- orthorhombic K₂EuWO₄(PO₄) in Ibca, Eu-151 Mossbauer data: r²SCAN Eu isomer shift δ (vs. EuF₃) 1.3 mm/s